DFT results

Formula  Space group  Case  Functional  Remark  Result
amorphous SiO<sub>2</sub> with 4.1 OH/nm²  -  reaction O-H* + Mo(C6H6)2 → O-Mo(C6H6)(C6H6·H)* at a full inhibitor layer of bis(dimethylamino)dimethylsilane (bound by SiMe2(NMe2)2 + H* → SiC4H12N* + C2H7N; 2.1 per nm²), 1.45 nm² periodic slab, gas held at 10 Pa  transition-state theory on optB88-vdW//r2SCAN+rVV10  not checked against measurements; a structure isn't fully relaxed; one patch of a glass that a learned potential made; the product can fall back, so it assumes a further step that takes 1 s; the slab has a lower form; with estimated vibrations  log10 of net reaction events per site per second at 150 °C, disregarding competing reactions -23.1; log10 of net reaction events per site per second at 250 °C, disregarding competing reactions -21.4; log10 of net reaction events per site per second at 350 °C, disregarding competing reactions -20.2
gaseous Ca(OH)  -  name: hydroxocalcium  ωB97M-V//ωB97X-D3(BJ)  -  Ca 4s contribution to the orbital from which the electron is removed in vertical ionisation 87 %; residual weight of the vertically ionized orbital after projecting out the occupied free-atom shells 11 %; hole-orbital RMS radius (vertical ionisation) 2.3 Å
amorphous In-Ga oxide (In:Ga = 1:1)  -  Ga atom (with a share of the trapped electrons; neighbours O at 1.88, 1.88 and 1.94 Å; nearest metal Ga at 2.58 Å; 1.59 Å from the defect) at an O vacancy (charge 0; the missing O was bonded to 1 In and 2 Ga; nearest metals Ga at 1.5 Å, Ga at 1.6 Å, In at 2.3 Å, In at 3.5 Å and Ga at 3.6 Å)  LAK on r2SCAN geometries  such values missed their lab check; a learned potential made the glass; includes a lasting rearrangement of the glass  ⁷¹Ga C_Q 22.8 MHz; quadrupolar asymmetry 0.45
gaseous SiEtF  -  name: ethylfluorosilicon  binary-encounter-Bethe (BEB) theory on Hartree-Fock orbitals with an ωB97M-V threshold  not checked against measurements  total electron ionization (EI) cross-section maximum 9.48 Å²; E(σ<sub>max</sub>) for electron-impact ionization 74 eV
third intermediate in the aqueous cleavage of the Si-O bond of Si(OSiH3)F2-OSiH3 (a cluster model of SiO2) by HF  -  4 further explicit waters, etchant at 1 mol/L, associative path; at this point: adduct  B3LYP-D4/C-PCM  -  Si(central)–O(leaving) bond length 1.903 Å
thermally activated (plasma-free) ALD of IrAl on IrAl(110) exposing both Al and Ir, exposures in the order Ir(CH<sub>2</sub>CHCH<sub>2</sub>)(CO)<sub>3</sub>, AlI<sub>3</sub>, H<sub>2</sub>  -  doses: 10 Pa for 2 s then 100 Pa for 10 s then 100 Pa for 10 s, with 5 s purges  a mean-field microkinetic model on rev-vdW-DF2 (worse than guessing on published processes)  this model missed its lab check; growth from the precursor alone may be false; the model has no sink for the precursor's carbon, so any that stays limits growth; no sign that the precursor is stable; the precursor may go on decomposing, so the real window may end far lower; the film may be impure; by-products leave only because the model's crowding weakens their binding  highest temperature of the ALD window, scanned from 50 to 400 °C 400 °C
wurtzite GaN with 41.7% In on the cation sublattice  -  unstressed single-domain crystal, disorder represented by a single Ga<sub>28</sub>In<sub>20</sub>N<sub>48</sub> quasirandom cell  hybrid DFT (HSE06)  the same calculation in r2SCAN+rVV10 missed its lab check  piezoelectric strain constant d<sub>33</sub> 4.3 pm/V; piezoelectric strain constant d<sub>31</sub> -2.2 pm/V; piezoelectric strain constant d<sub>15</sub> -4.5 pm/V; piezoelectric strain coefficient d33,f of a laterally clamped film, along c 3.00 pm/V
hydroxylated monoclinic HfO2(-111), with 2.3 terminal OH and 2.3 bridging OH per nm²  -  C atom (bonded to 3 F and C) of intact adsorbed CF3COOH, coverage 0.76 per nm²  PBEsol ΔSCF on r2SCAN+rVV10 geometries  not checked against measurements; at best metastable, as a reacted form is lower; a bond of the surface opens  ΔBE(C 1s) vs. C bonded to 3 F and C in CF<sub>3</sub>COOH(g) -2.26 eV
sapphire (Al<sub>2</sub>O<sub>3</sub>)  -  substitutional Pt on the Al site  r2SCAN with HSE06 band edges  -  zero-phonon energy for hole capture at a centre of charge 0 4.18 eV; structural relaxation energy after a defect of charge 0 captures a hole 1.47 eV; average vibrational quantum for hole capture by a center of charge 0 74 meV; lower-bound estimate of the Huang–Rhys parameter S for hole trapping in charge state 0 20.0; ΔE<sub>b</sub> (classical, nonradiative hole capture, q = 0) 1.25 eV; emission bandwidth at 300 K for hole capture by a center of charge 0 0.82 eV
amorphous ternary oxide containing gallium and zinc in a mole ratio of 2 to 1  -  Zn atom (neighbours O at 1.97, 2.09, 2.12, 2.16 and 2.21 Å; nearest metal Zn at 2.82 Å; 2.71 Å from the defect) at an O vacancy holding two H (charge +1; as two H on metals; the missing O was bonded to 2 Ga and 2 Zn; nearest metals Ga at 2.2 Å, Zn at 2.4 Å, Ga at 2.4 Å, Zn at 2.6 Å and Ga at 3.6 Å)  HSE06 on r2SCAN geometries  a learned potential made the glass; the isotropic part lacks core polarization; this form is never the stable one in HSE06  Fermi contact term a<sub>iso</sub> for ⁶⁷Zn -8.2 MHz; ⁶⁷Zn hyperfine tensor eigenvalue closest to zero -8.0 MHz; intermediate-magnitude principal value of the ⁶⁷Zn hyperfine tensor -8.3 MHz; ⁶⁷Zn HFC tensor principal value of greatest magnitude -8.3 MHz
clean Mo(110) surface  -  reaction MoO2Cl2 → MoO2Cl2* (between the inhibitors) at a full inhibitor layer of butanal (bound by butanal → C4H7O* + ½ H2; 5.9 per nm²), 1.54 nm² of surface per supercell  r2SCAN+rVV10  not checked against measurements; the adsorbed precursor is ionized, so this holds only at about one per cell; the top may be a constrained point on the way into the layer  energy barrier with respect to the adsorbed state 1.21 eV
DEA reaction of an isolated Cu(PH<sub>3</sub>) molecule yielding Cu⁻ and neutral PH<sub>3</sub>  -  -  ωB97M-V//ωB97X-D3(BJ)  not checked against measurements  0 K thermochemical threshold energy -0.67 eV
low-density a-InGaZnO<sub>4</sub> (ρ = 5.53 g/cm³)  -  O atom (bonded to 1 Ga and 2 Zn; 3.45 Å from the defect) at an O vacancy (charge +2; the missing O was bonded to 1 Ga and 2 Zn; nearest metals Zn at 2.3 Å, Ga at 2.3 Å, Ga at 3.0 Å, Zn at 3.2 Å and Ga at 3.8 Å)  LAK on r2SCAN geometries  such values missed their lab check; a learned potential made the glass; includes a lasting rearrangement of the glass; the sign means little, as η is near 1  ¹⁷O QCC (C_Q) -4.93 MHz
the reaction Ti(C2H4)F3* → TiF3* + C2H4* on Al-terminated γ-TiAl(110)  -  -  r2SCAN+rVV10//rev-vdW-DF2  the same calculation in rev-vdW-DF2 missed its lab check; the slab's lower magnetic state isn't used  intrinsic activation energy of the surface step, from the adsorbed reactant 0.94 eV
hcp Co  P63/mmc  P on Co's site  DFT (PBEsol)  -  solute local moment -0.1 Bohr magnetons; defect-induced change in total magnetic moment -3.2 Bohr magnetons
porous carbon-doped oxide (SiCOH) with a methyl-to-silicon ratio of 2:3 (Si<sub>27</sub>C<sub>18</sub>O<sub>45</sub>H<sub>54</sub> supercell)  -  reaction Si-O + H2O → Si-OH + H-O of one molecule with one Si-O bond, at the TS geometry for scission of a representative 1.62 Å bond in a 141° Si–O–Si linkage, attacked Si attached to 3 O and 1 C, leaving-group O to 2 Si  r2SCAN+rVV10  the glass is a bond-switching model  magnitude of the imaginary frequency with all other glass atoms fixed 472 cm^-1; interatomic distance from the attacked Si center to the leaving-group O 1.87 Å; d(Si–O) between the attacked atom and the O from the molecule 1.83 Å; distance between the attacking molecule's oxygen and the transferring hydrogen 1.32 Å; internuclear distance r from the migrating H to the leaving-group O 1.10 Å
Al<sub>7</sub>BN<sub>8</sub>  #8  substitutional Ti on the Al site, alloy with ordered site occupancy, 4b crystallographic site with 4 adjacent nitrogen atoms, 1.90 Å away on average  G0W0 from r2SCAN + r2SCAN relaxation energies  less sure for a partly filled d or f shell; the host's gap may be too narrow; not converged with the cell's size; not checked against measurements  (+1/0) CTL above the VBM 3.63 eV; (0/−1) CTL above the VBM 4.67 eV
amorphous In-Ga oxide (In:Ga = 3:1)  -  H atom (of a hydroxyl; nearest O at 0.988 and 1.78 Å; its O has In at 2.18 Å (which has 6 O), In at 2.21 Å (5 O), In at 2.24 Å (6 O)) at interstitial H (charge +1; as a hydroxyl; nearest metals In at 2.5 Å, In at 2.6 Å, In at 2.8 Å, In at 2.9 Å and In at 2.9 Å)  HSE06 on r2SCAN geometries  such values missed their lab check, which had only other elements; a learned potential made the glass  ²H QCC (C_Q) 0.229 MHz; quadrupolar asymmetry 0.05
gaseous SnMe(NMe2)  -  name: (dimethylamido)(methyl)tin  ωB97M-V//ωB97X-D3(BJ)  -  cation energy change on optimisation from the neutral molecule's geometry -0.54 eV; change in anion energy upon geometry optimization from the neutral structure -0.15 eV
the aqueous equilibrium [WO2(OH)2(H2O)2] + C6H5NO2 ⇌ [WO2(C6H4NO2)(OH)(H2O)] + 2 H2O  -  ligand, in any protonation state: picolinate  ωB97M-V/SMD//B3LYP-D4 with 12 explicit outer waters plus a DLPNO-CCSD(T) correction found without them  not checked against measurements, and ωB97M-V/SMD's mean absolute error on binding constants is 1.8 log units  log10 equilibrium constant (25 °C) 3.5
BaPd  #63  at the r2SCAN equilibrium geometry, lattice constants ordered a < c < b  r2SCAN + SOC  -  areal ballistic conductance for transport normal to the (001) plane 0.0885 ×10¹⁵ S/m²; areal ballistic conductance for transport normal to the (100) plane 0.0535 ×10¹⁵ S/m²; areal ballistic conductance for transport normal to the (010) plane 0.0584 ×10¹⁵ S/m²; areal ballistic conductance for transport normal to the (110) plane 0.0549 ×10¹⁵ S/m²; areal ballistic conductance for transport normal to the (101) plane 0.0788 ×10¹⁵ S/m²; areal ballistic conductance for transport normal to the (011) plane 0.0887 ×10¹⁵ S/m²
gaseous W(C6H6)2  -  -  PBE0-D3(BJ)  -  permanent dipole moment 0.01 D; HOMO energy -3.87 eV; theoretical HOMO–LUMO separation 3.20 eV; vibrational energy at 0 K 533.7 kJ/mol; standard molar entropy S°_m(298 K) 396 J/(mol K)
nitrogen vacancy near the interface of silicon (111) with Si<sub>3</sub>N<sub>4</sub>  -  interface 2, depth 3.6 Å into a-Si<sub>3</sub>N<sub>4</sub>, 3 silicon neighbors  hybrid DFT (HSE06)  one site in one model; the carrier is trapped on other atoms nearby; this method missed its lab check  a<sub>iso</sub> (29Si, atom with the most spin, q = 0) -1075.5 MHz
GaAs  -  substitutional Cr on the Ga site, overall spin moment 2 μB when the defect charge is +1, 3 μB when it is 0  DD-r2SCAN  may be a broken-symmetry spin state; such values missed their lab check  PL band width W(0 K) for electron capture by the +1 state 0.11 eV
B at the coincidence-site interface formed by joining Mo(110) to Ru(0001)  -  interfacial solute density of one atom per 1.05 nm², 15:16 surface cells in coincidence at 24.7°, ruthenium layer strained by 3% and 0.9%  DFT (PBEsol)  the same calculation in r2SCAN missed its lab check; an idealized interface, with no sites tried inside the Ru  Rice-Wang ΔW<sub>sep</sub> per solute, solute retained on the cleaved Ru surface (< 0 embrittling) -0.01 eV
Ni(cyclo[CCHCHCHCH]) adsorbed on Ni(111)  -  -  RPBE//rev-vdW-DF2  the same calculation in rev-vdW-DF2 missed its lab check  formation energy referenced to solid Ni and gas-phase CH<sub>4</sub> and H<sub>2</sub> 7.58 eV
NMe3 adsorbed on bare NiAl(110)  -  molecular adsorption, coverage 1.08 nm⁻²  vdW-DF2  -  shortest adsorbate–surface N–Al distance 2.31 Å
SiO2 on relaxed Si0.5Ge0.5(001)  -  Ge atom (bonded to 3 Si at 2.38 to 2.39 Å and 1 Ge at 2.45 Å; 2.5 Å into the Si0.5Ge0.5 from the interface) in a stack  r2SCAN ΔSCF on HSE06 geometries  atoms' shifts narrowly missed their lab check; one small model of the interface; the alloy is an ordered stand-in  core-level shift (CLS) of Ge 2p from its mean binding energy at interior sites of the Si<sub>0.5</sub>Ge<sub>0.5</sub> -0.16 eV
bare Ir(111)  -  C atom (in CH2; bonded to 2 H, and to 2 Ir of the surface) of the adsorbed product of the step Me* → CH2* + H* (earlier: Me is adsorbed alone), coverage 0.98 per nm²  PBEsol ΔSCF on r2SCAN+rVV10 geometries  the product may have lower forms  E<sub>B</sub>(C 1s) (E<sub>F</sub> = 0, calibrated to one experimental line) 283.22 eV
clean Cu(111) surface  -  surface Cu atom (bonded to 9 Cu, and to Si and I of the adsorbate; 0.1 Å above the adsorbate-free surface's top heavy atom; one of 2 alike) beside intact adsorbed SiH2I2, surface coverage 1.14 nm⁻²  r2SCAN ΔSCF on r2SCAN+rVV10 geometries  its lab check passed, but had no case like this; partly dissociated, with a bond stretched by over 18%; at best metastable, as a reacted form is lower  E<sub>B</sub>(Cu 2p3/2) (E<sub>F</sub> = 0, calibrated to one experimental line) 933.11 eV; Cu 2p3/2 CLS relative to the substrate component 0.30 eV; initial-state Cu 2p3/2 chemical shift referenced to the substrate signal 0.29 eV; relaxation contribution to the Cu 2p3/2 chemical shift with respect to the substrate peak 0.01 eV
Ga<sub>2</sub>S<sub>3</sub> monolayer (α-In<sub>2</sub>Se<sub>3</sub> prototype)  -  at -2% biaxial strain, in a form with sixfold metals and the middle anion centred (AbCaB), on the polar form's lattice  DFT (r2SCAN)  not checked against measurements  energy relative to the polar form 394.39 meV per 5-atom cell
SiBr<sub>4</sub> on bare TiO<sub>2</sub> anatase (101)  -  coverage 0.86 per nm², reacted: split into SiBr3 (on O and Ti) and Br (on Ti), 1 Br-Si bond opened  rev-vdW-DF2//r2SCAN+rVV10  not checked against measurements; other products may be lower  reactive adsorption energy from the gas (negative if exothermic) -1.31 eV